a mean-field microkinetic model on r2SCAN+rVV10//rev-vdW-DF2 (worse than guessing on published processes) gives thermal-mode ALD Ni on Ni(111) (precursor: Ni(CH₂CHCH₂)₂, co-reactant: H₂O) (doses: 10 Pa for 2 s then 100 Pa for 10 s, with 5 s purges) (remark: this model missed its lab check; the model has no sink for the precursor's carbon, so any that stays limits growth; no growth of Ni, with solid C favoured; that may be false, as this functional puts deposition too far uphill) a net Ni growth per cycle (100 °C) of 0.00 atoms/nm².